Simulation summary

1. Pd1 Ru4 Si5 (space group P4/mmm): rMS-RPBEl DOS within ~0.2 eV of EF 0.185 states/eV per atom
2. C1 N2 Nb1 Ti2 (space group I4mm), (1 0 0) surface plane, 9.1 Å thin film: BEEF-vdW DOS within ~0.2 eV of EF 0.452 states/eV per atom